[r²SCAN+rVV10] tetragonal (P42/nmc) Hf0.5Zr0.5O2 with La on 6.25% of the cation sites, Gd on 6.25% of the cation sites and compensating vacancies on 3.12% of the O sites, stress-free, one quasi-random Hf14Zr14La2Gd2O62 cell (remark: not checked against measurements; the tetragonal cell is distorted, and is tetragonal only on average): Hill-averaged bulk modulus = 195 GPa, VRH shear modulus = 51 GPa
[r²SCAN+rVV10] Sb_4 on the Ru(0001) surface with θ_H = 1 ML in fcc hollows, best structure from the search, no reaction with the substrate (remark: this method missed its lab check): cohesive energy per atom of the adsorbed cluster, including its bonding to the surface, vs. free atoms (positive = bound) = 3.23 eV, fragmentation energy, N → 2 + 2 atoms, both fragments adsorbed = -0.44 eV
[DFT (PBEsol)] α-cristobalite SiO2(101) with 4.9 single silanols per nm², band of the Mo-Cl stretch of Cl bonded to Mo (one mode per cell) at the reacting site after the step O-MoCl4* + AlMe3 → O-MoMeCl3* + AlMe2Cl (earlier: MoCl5 binds at O-H and loses Cl as HCl), 1.6 nm² cell (remark: such values missed their lab check in r2SCAN+rVV10; the product may have lower forms; less sure, as it couples to atoms that were held): wave number (harmonic) = 400 cm⁻¹
[binary-encounter-Bethe (BEB) theory on G0W0 levels//ωB97X-D3(BJ)] gaseous CH2SiMe3, name: trimethylsilylmethyl radical (remark: not checked against measurements): total electron-impact ionization cross section Q_ion(70 eV) = 16.2 Å², total electron-impact ionization cross section Q_ion(100 eV) = 15.4 Å², total electron-impact ionization cross section Q_ion(200 eV) = 11.9 Å², total electron-impact ionization cross section Q_ion(500 eV) = 6.81 Å², total electron-impact ionization cross section Q_ion(1000 eV) = 4.08 Å²
[r²SCAN+rVV10] T-phase (P42/nmc) HfO2 (110) film with 6 layers of metal ions and vacuum on both sides, planes indexed using lattice constants 3.6, 3.6, 5.2 Å, after adsorption of 1 NH3 on each face of the 26 Å² cell (remark: not checked against measurements; it may have no barrier to the lower form; sensitive to the arrangement of H; only metastable; the k-mesh can miss a band edge): electron affinity E_vac − EC (bulk EC, avg. of both faces) = 1.57 eV
[RPBE on rescaled r²SCAN geometries] Pd2Al3 (space group P-3m1, No. 164), unsupported 2.06-nm-thick nanosheet with (0001) faces, made, 20-atomic-layer slab, both surfaces Al-terminated, unrelaxed spacing of 1.02 Å to the subsurface Pd layer, T = 300 K, transport along [11-20] (remark: not checked against measurements): width-normalized ballistic conductance = 13.8 G₀/nm, Sharvin conductance per unit area = 0.512 ×10¹⁵ S/m², conductance per unit cross section relative to bulk in the ballistic limit = 0.938, conductivity ratio σ/σ_bulk assuming equal, constant relaxation times = 0.954
[r²SCAN+rVV10] (10-10) surface of GaN, capped with one OH per top-layer Ga and one H per top-layer N, in which 2.0 OH per nm² have been replaced by F, 0.99 nm^2 surface supercell: valence band maximum of the slab's upper half relative to vacuum = -6.99 eV, local LUMO energy in the slab's upper half (vacuum level as zero) = -4.07 eV
[RPBE//r²SCAN+rVV10] β-Si3N4(0001) with 6.0 NH2 and 6.0 NH per nm², reaction Si-N-H* + Si2Cl6 → Si-N-Si(SiCl3)Cl2* + HCl (next cycle's ligand exchange; following N-H* + SiCl4 → N-SiCl3* + HCl and then N-SiCl3* + NH3 → N-SiCl2(NH2)* + HCl and then N-SiCl2(NH2)* + NH3 → N-SiCl(NH2)2* + HCl and then N-SiCl(NH2)2* + NH3 → N-Si(NH2)3* + HCl; the grafted Si is bonded to one NH of the surface; SiCl3 = trichlorosilyl), 1.50 nm² cell (remark: not checked against measurements): adsorption energy prior to reaction (negative values indicate binding) = 0.40 eV, net energy change from isolated reactants to isolated products = 0.51 eV, reaction energy ΔE at the best site sampled, with reactants and products at infinite separation = 0.31 eV, relative energy of the adsorbed product state before desorption (separated reactants = 0) = 0.58 eV, volatile by-product desorption energy = -0.07 eV
[r²SCAN+rVV10] clean (110) surface of molybdenum, band of the rock of CH3 bonded to C (the 2nd highest in wavenumber of 3 such; one mode per cell) at the reacting site after the step AlMe2(OiPr) → AlMe(OiPr)* + Me*, supercell cross-section 1.1 nm² (remark: such values missed their lab check in r2SCAN+rVV10; the product may have lower forms): wave number (harmonic) = 1107 cm⁻¹
[ωB97M-V//r²SCAN+rVV10 with a CCSD(T) cluster correction] hydrogen-passivated germanium (111) surface, reaction SiCl2(g) + H* → SiHCl2* (insertion in a surface bond) at a surface Ge atom, periodic surface cell, 1.25 nm² (remark: not checked against measurements): adsorption energy prior to reaction, negative for binding = -0.33 eV, reaction energy relative to the separated reactants = -2.02 eV
[r2SCAN meta-GGA] amorphous In-Ga-Zn oxide (In:Ga:Zn = 1:3:2), O atom (neighbours Zn at 1.84 Å (which has 4 O), Ga at 1.96 Å (4 O), In at 2.11 Å (5 O), Zn at 2.16 Å (5 O); 2.35 Å from the defect) at interstitial H (charge -1; as H on metal; nearest metals Ga at 1.8 Å, In at 2.1 Å, Ga at 2.5 Å, Zn at 2.6 Å and Ga at 2.6 Å) (remark: such values missed their lab check; a learned potential made the glass; usually not the lowest form at this charge): nuclear quadrupole coupling constant C_Q of ¹⁷O = 2.57 MHz, asymmetry parameter η of the electric field gradient tensor = 0.52
[r2SCAN meta-GGA] SiC (polytype 4H, P63mc) with 7.6×10²⁰ cm⁻³ of Tl impurities at 1.56% occupancy of the C sublattice, periodic neutral impurity centers of 3m symmetry, hexagonal site with a first shell of 4 Si, pristine r2SCAN lattice vectors, non-SOC calculation (remark: not checked against measurements; another form is close in energy, and other methods may prefer it): calculated ⟨E⟩ − Ev of the majority-spin impurity band in the bandgap = 1.33 eV, calculated lower edge of the majority-spin in-gap impurity band relative to the VBM = 1.12 eV, calculated majority-spin in-gap impurity band maximum above the valence band edge = 1.64 eV, in-gap impurity band filling (majority spin) = 100 %, Tl character of the majority-spin in-gap impurity band = 31 %, percentage of the dopant-induced majority-spin band in the gap residing on the atoms next to thallium = 25 %
[DD-r²SCAN] alpha-aluminum(III) oxide, Fe_{i}, net magnetization 0 μB (q = +2), 1 μB (q = +1), metastable geometry for q = +1 (remark: the spin is unsure; a lower electronic state was found; a real capture probably passes through an excited state; from an extrapolated curve; such barriers missed their lab check, and real ones can be far lower): classical electron-capture energy barrier from the crossing of the configuration-coordinate curves, initial charge +2 = 0.84 eV
[r²SCAN+rVV10] H-covered diamond(111), neutral N atom on C's site, 0.88 nm² cell (remark: a carrier lies partly on the slab's underside; includes a rearrangement of the surface; its k-points omit Γ, so the gap may be too wide): slab HOMO level with N in the first subsurface atomic layer, relative to vacuum = -1.96 eV, LUMO of the slab with N in the second atomic layer vs. vacuum = -0.58 eV, highest occupied level of the slab (with N in the third atomic layer, relative to vacuum) = -2.47 eV, lowest unoccupied level of the slab (with N in the third atomic layer, relative to vacuum) = -0.82 eV
[LAK with a full core hole on r²SCAN geometries] amorphous In-Ga oxide (In:Ga = 1:2), O atom (neighbours Ga at 1.89 Å (which has 5 O), In at 2.06 Å (5 O), In at 2.13 Å (5 O)), defect-free, quenched sample 5, 1 eV broadening, energy scale calibrated to ZnO's measured peak (remark: not checked against measurements; a learned potential made the glass): O K-edge absorption intensity at the top of peak 1 of 2 (as a cross section) = 1.08 Mb, O K-edge absorption cross section at the 2nd of 2 peaks = 0.67 Mb
[LAK ΔSCF on r²SCAN geometries] amorphous In-Ga-Zn oxide (In:Ga:Zn = 1:4:1), O atom (neighbours Ga at 1.96 Å (which has 4 O), Ga at 1.96 Å (4 O), In at 2.19 Å (5 O), Zn at 2.21 Å (5 O); 3.25 Å from the defect) at interstitial H (charge -1; as H on metal; nearest metals In at 1.8 Å, In at 3.0 Å, Ga at 3.1 Å, Ga at 3.2 Å and Ga at 3.2 Å) (remark: not checked against measurements; a learned potential made the glass; usually not the lowest form at this charge; includes a lasting rearrangement of the glass; without the cell's charged background, about 0.2 eV higher per unit of positive charge): O 1s BE shift vs. mean O BE of the defect-free film = 0.17 eV
[harmonic transition-state theory on optB88-vdW//rev-vdW-DF2] reaction H2* → 2 H* on Al-terminated γ-TiAl(110) precovered with 13.9 N per nm², cell cross-section 1.37 nm^2 (remark: the same calculation in rev-vdW-DF2 missed its lab check on clean surfaces' barriers; the layer has a lower arrangement that the search missed; the surface itself rearranges; counts from the reactant's rearranged layer; the top may be too high, as its layer is in a higher form than the reactant's; may include a further rebuilding of the surface; a lower path may have been missed): log10 of the reactive uptake coefficient at 300 °C, excluding site blocking by the layer = -4.9
[harmonic transition-state theory on RPBE//rev-vdW-DF2] CH2CN* dissociating to CHCN* + H* on Al/Cu-terminated η2-CuAl(001) (b < c < a): lg(k_fwd/s⁻¹) at 200 °C = 0.5, lg(k_fwd/s⁻¹) at 300 °C = 2.7, lg(k_fwd/s⁻¹) at 400 °C = 4.2, lg(k_rev/s⁻¹) at 300 °C, site-normalised, unit coverages = 5.5
[LAK on r²SCAN geometries] a-In–Ga–Zn–O with cation ratio In:Ga:Zn = 3:1:1, O atom (bonded to 2 In and 2 Zn; 2.36 Å from the defect) at an O vacancy with one H 2.7 Å away (charge -1; as H on metal; the missing O was bonded to 4 In; the metals nearest to the vacant site are In at 1.9 Å, In at 2.3 Å, In at 2.6 Å, In at 2.7 Å and In at 2.8 Å) (remark: such values missed their lab check; a learned potential made the glass; it may ionize in a larger cell; metals trap two of the electrons, and in HSE06 such forms are almost never as stable as charge +1; the sign means little, as η is near 1): nuclear quadrupole coupling constant C_Q of ¹⁷O = -1.89 MHz
[LAK on r²SCAN geometries] Si3Ge (P-4m2) with Bi on 0.521% of the Si sites (1.9×10²⁰ cm⁻³), ordered alloy, periodic array of neutral dopants, site beside 2 Si and 2 Ge, at the undoped r2SCAN lattice, site symmetry mm2, no spin-orbit coupling (remark: not checked against measurements; another form is close in energy, and other methods may prefer it): energy of the conduction valley at 0.33 along Γ→Z above the CBM, undoped host = 0.156 eV, change on doping of the conduction-band valley energy at 0.33 from Γ to Z relative to EC = -0.025 eV
[r²SCAN+rVV10 on rev-vdW-DF2 geometries] (111) face of bare rhodium, ordered monolayer of the sulfonic acid C8H18O3S (R-SO3H → RSO3* + ½ H2, R = octyl), 4.02 molecules/nm², 1 per cell (remark: not checked against measurements): grafting energy per molecule from the vapour onto the ungrafted surface (favourable when negative) = -2.05 eV, φ (uncoated substrate) = 5.25 eV
[RPBE] W_Ni substitution at the CSL Σ5 (210)[001] symmetric tilt boundary in CaF2-structured NiSi2, one segregated atom for every 1.30 nm² of boundary (remark: not checked against measurements): E_seg at the most stable segregation site, relative to a substitutional site in bulk NiSi2 (negative if bound) = -1.46 eV
[rev-vdW-DF2//r²SCAN+rVV10] SrO termination of the clean tetragonal SrTiO3(001) surface, etch step CF3I(g) → CF3 (on 1 O and 2 Sr) + I (on 2 Sr), with the surface's Ti-O, Sr-O and Sr-O parted (CF3I breaking its C-I bond), 1.21 nm^2 surface supercell (remark: not checked against measurements): E(TS) − E(adsorbed state) = 1.65 eV, transition state energy with respect to the separated reactants = 0.77 eV, reverse barrier = 4.09 eV
[ωB97M-V/SMD//B3LYP-D4] HF etching of the In-O bond of the In(OH)2(H2O)-OSn(OH)3 cluster (model of an In, Ga, Zn or Sn oxide, e.g. IGZO or ITO) in water, 3 additional explicit water molecules, 1 M etchant, pathway in which the metal first binds the incoming group (remark: this method missed its lab check; includes the metal's uptake of water; the metal may hold too few waters; forms with a further bridge, which can be much lower, were left out): ΔG(separated reactants → reactant complex) at 25 °C = -98.0 kJ mol⁻¹, ΔG‡(TS1) relative to separated reactants (In–F formation + 2 H transfers, 25 °C) = -74.0 kJ mol⁻¹, relative Gibbs energy ΔG of the intermediate (bond uncleaved, incoming non-water group bound to the metal, 25 °C, separated reactants as zero) = -124.8 kJ mol⁻¹, Gibbs energy at 25 °C of the second transition state, where the indium–oxygen bond breaks, referenced to infinitely separated reactants = -77.6 kJ mol⁻¹
[B2GP-PLYP-D3(BJ)//ωB97X-D3(BJ)] dissociative attachment of a free electron to PCl2(NiPr2) (gas phase, products PCl(NiPr2)⁻ and Cl) (remark: not checked against measurements): thermochemical threshold at 0 K = 2.20 eV
[r2SCAN meta-GGA] (10-14)-oriented carborundum surface (space group P6_3mc, No. 186), 4H, slab thickness 16.5 Å, relaxed in a 1×1 in-plane cell, cleavage plane between layers spaced 0.16 Å, Si and C terminations on opposite faces, C-terminated side, Si atom at depth 0.28 Å below the outermost atom (remark: may depend on the slab's thickness): outward displacement from the ideal bulk position = -0.26 Å, displacement parallel to the surface from the ideal bulk site = 0.10 Å, Bader effective charge Q = 2.60 e, minimum Si-C distance = 1.767 Å, local magnetic moment = 0.00 μB
[r2SCAN meta-GGA] Ta2C (space group P-3m1), Fe migration by the vacancy mechanism, on Ta's site, paired with a vacancy of Ta (remark: not checked against measurements): impurity–vacancy binding energy (positive if attractive) = 0.61 eV
[transition-state theory on r²SCAN+rVV10] clean mixed-dimer InP(001)-2×4, reaction NH3(g) → NH2* + H* (dissociative adsorption; NH2 goes to the In atom and H to the P atom) at the two atoms of one dimer (bare In and bare P), slab area 2.77 nm² per cell (remark: this method missed its lab check on barriers): log10 of the barrier-crossing rate in s⁻¹ per vacant site from the gas phase at 400 °C and 1 Torr = -0.5, log10 of the barrier-crossing rate in s⁻¹ per vacant site from the gas phase at 550 °C and 1 Torr = 0.2, log10 of the barrier-crossing rate in s⁻¹ per vacant site from the gas phase at 700 °C and 1 Torr = 0.7, log10(kf/s⁻¹) at 400 °C starting from the adsorbed pre-reaction complex = 2.7, log10(kf/s⁻¹) at 550 °C starting from the adsorbed pre-reaction complex = 4.4, log10(kf/s⁻¹) at 700 °C starting from the adsorbed pre-reaction complex = 5.6
[r2SCAN meta-GGA] zinc blende GaN with Zn on 4.17% of the cation sites and Ge on 4.17% of the cation sites, stress-free, one quasi-random Ga44Zn2Ge2N48 cell (remark: not checked against measurements): a lattice parameter = 4.501 Å
[r2SCAN meta-GGA] a-Ga-Zn-O (cation ratio Ga:Zn = 5:1), Ga atom (neighbours O at 1.86, 1.95, 1.98 and 2.25 Å; H at 1.55 Å; nearest metal Ga at 3.02 Å; 1.55 Å from the defect) at an O vacancy holding one H (charge -1; as H on metal; the missing O was bonded to 3 Ga; nearest metals Ga at 1.9 Å, Ga at 2.0 Å, Ga at 2.5 Å, Ga at 2.9 Å and Zn at 3.0 Å) (remark: such values missed their lab check; a learned potential made the glass; metals trap two of the electrons; includes a lasting rearrangement of the glass): ⁷¹Ga QCC (C_Q) = -37.0 MHz, asymmetry parameter η of the electric field gradient tensor = 0.51
[r2SCAN meta-GGA] diffusion of the pair of substitutional Cl and a vacancy on Sc sites along the Σ5 (210)[001] symmetric tilt grain boundary in L12 Al3Sc (remark: not checked against measurements; a path might leave an antisite behind; a lower path may exist): diffusion barrier along [001] = 1.97 eV
[r²SCAN molecular dynamics] (111) surface of aluminum, initially bare, with 4.8 oxygen atoms added per square nanometer, recoil ejection of Al from the surface, Al given 6.754 eV along the outward surface normal, 8 Al-Al and 2 Al-O bonds to the rest of the surface, Δz = 0.70 Å below the highest atom, 0.83 nm² cell, 0 K, single run: site-projected magnetic moment of the Al (atomic spheres) at 66.42 fs = 0.00 μB, site-projected magnetic moment of the Al (atomic spheres) at 83.76 fs = 0.06 μB, site-projected magnetic moment of the Al (atomic spheres) at 104.76 fs = 0.10 μB, site-projected magnetic moment of the Al (atomic spheres) at 128.76 fs = 0.11 μB